DFT-PBEsol predicts that the point defect $\mathrm{Pb_{Al}}$ in MnAl in P4/mmm, No. 123 (on 1 of 16 sublattice sites) has an electronic density of states near the Fermi level (within about 0.4 eV) of 0.589 states/eV per atom, an electron spin polarization in an energy window around E$_F$ of -40.65 %, a net magnetic moment of the simulation cell (spin only) of 36.59 Bohr magnetons and a largest single-site spin moment (m$_{max}$) of 2.336 Bohr magnetons.

r2SCAN+SOC predicts that Y$_7$Pt$_2$Se$_2$ in Imm2, No. 44 has an electronic density of states near the Fermi level (within about 0.4 eV) of 0.734 states/eV per atom.

TASK predicts that the point defect $\mathrm{Na_{Hf}}$ in HfSiO$_4$ in I4$_1$/amd, No. 141 (25% Na doping) has a calculated maximum gap around the Fermi energy of 5.588 eV and a calculated E$_{LUMO}$ − E$_{HOMO}$ of 0.000 eV. Measurements on undoped HfSiO4 (amorphous) find a band gap of 6.0 eV.

hybrid DFT (HSE06) gives the (101) face of BaZnSe$_2$ in P4$_2$/m, No. 84 (4.3 Å thick film) a calculated band-gap energy of 3.0 eV.

DFT (r2SCAN) predicts that the point defect $\mathrm{Cl_{S}}$ in tetragonal PdS (on 1 of 16 sublattice sites) has an energy of substitution of 0.4 eV.

hybrid DFT (HSE06) gives the point defect $\mathrm{Sc_{Ti}}$ in Ti$_2$Pt$_2$GaSb in I-42d, No. 122 (on 1 of 8 sublattice sites) a calculated maximum gap around the Fermi energy of 1.243 eV and a calculated E$_{LUMO}$ − E$_{HOMO}$ of 0.000 eV.

DFT-PBEsol predicts that the point defect $\mathrm{V_{Se}}^{0}$ in CdZn$_2$S$_2$Se in R3m, No. 160 (relative to the pure elements, supercell of 24 atoms) has an energy of formation of 1.6 eV.

optB88-vdW predicts that the (11-20) face of ordered InTe$_{0.4}$Se$_{0.4}$S$_{0.2}$ in R3m, No. 160 (8.3 Å thick film) has an E$_{vac}$ − E$_F$ of 4.6 eV.

hybrid DFT (HSE06) predicts that Ge substituting for Sn in Cu2CoSnSe4 in I-42m (1 in 4) has a calculated maximum gap around the Fermi energy of 1.210 eV, a calculated E$_{LUMO}$ − E$_{HOMO}$ of 1.210 eV, a net magnetic moment of the simulation cell (spin only) of 0.000 Bohr magnetons and a largest single-site spin moment (m$_{max}$) of 2.580 Bohr magnetons.

DFT-PBEsol predicts that rock salt NpN has a total magnetic moment per atom of 1.4 μB per atom. In the lab, it shows a saturation moment per atom of 0.7 μB (NaCl type, extrapolated to 0 K).

SevenNet-l3i5 (machine-learned potential) gives Co substituting for Ni in Ni3In in P63/mmc (1 in 18) an energy of substitution of 0.5 eV.

DFT-PBEsol predicts that the (100) face of famatinite-type In$_{0.25}$Ga$_{0.75}$N (9.3 Å thick film) has an ionization energy of 4.5 eV.

PET-OMAD-S (machine-learned potential) predicts that Zr$_4$AlN$_2$ in Cmcm, No. 63 has a bulk modulus K of 154 GPa.

hybrid DFT (HSE06) predicts that CsCdCl$_2$Br in P4/mmm, No. 123 has a calculated maximum gap around the Fermi energy of 2.535 eV and a calculated E$_{LUMO}$ − E$_{HOMO}$ of 2.535 eV.

SG4 gives SnHgCs2Te4 (100) in I-42m (4.5 Å thick) (remark: doubtful: it includes the strain energy of another functional's geometry) a surface energy per unit area of 0.2 J/m^2.

hybrid DFT (HSE06) gives the (001) face of Pd$_2$Te in I4/mmm, No. 139 (4.1 Å thick film) (remark: doubtful: it includes the strain energy of another functional's geometry) a surface energy per unit area of 1.1 J/m^2.

hybrid DFT (HSE06) gives FeNiAu2 in P4mm an electronic density of states near the Fermi level (within about 0.4 eV) of 0.324 states/eV per atom, an electron spin polarization in an energy window around E$_F$ of -29.76 % and a largest single-site spin moment (m$_{max}$) of 3.473 Bohr magnetons.

MACE-MPA-0 (machine-learned potential) gives Ir2CoNiRh2Al8 in Imm2 a formation energy from the elements of -0.8 eV per atom.

r2SCAN+rVV10 gives Sn4SO2Se3Te2 in Pm a density ρ of 5.422 g/cm3, an average nearest-neighbor distance ⟨d$_{NN}$⟩ of 2.412 Å, an a-axis lattice constant of 6.121 Å, a b lattice parameter of 3.743 Å, a c-axis length of 13.78 Å and a β (conventional cell) of 90.23 degrees.

DFT (r2SCAN) predicts that Mo2N3 in Cm (remark: doubtful) has a formation energy from the elements of -0.5 eV per atom.

DFT (LDA) gives the point defect $\mathrm{P_{C}}$ in Ti$_6$GaC in R-3, No. 148 (on 1 of 4 sublattice sites) an electronic density of states near the Fermi level (within about 0.4 eV) of 1.126 states/eV per atom.

hybrid DFT (HSE06) gives the point defect $\mathrm{Pb_{Ga}}$ (next to 12 Ga) in HfGa$_7$ in Fm-3m, No. 225 (on 1 of 28 sublattice sites) an electronic density of states near the Fermi level (within about 0.4 eV) of 0.383 states/eV per atom.

r2SCAN+rVV10 predicts that quadruple perovskite CaCu3Mn4O12 in Im-3 (remark: doubtful: the run may have ended in a false, metastable or unconverged electronic or spin state) has a calculated E$_{LUMO}$ − E$_{HOMO}$ of 0.130 eV.

vdW-DF3-opt1 predicts that the (001) face of ZnWO$_4$ in P2$_1$/c, No. 14 (7.7 Å thick film) has an EA of 5.1 eV.